Calculated properties

PET-OMat-S (machine-learned potential) predicts that vacancy-ordered double perovskite Cs₂TeI₆ (+3.6% [110]/[001] shear strain) has a strain energy of 1.170 meV per atom and a shear component of the stress tensor of 0.189 GPa.